First-principles data

We ran r2SCAN on the (010) face of orthorhombic Al2InNiIr2Ti3 (Amm2) (18.7 Å film) and found that its specific surface energy is 2.8 J/m^2.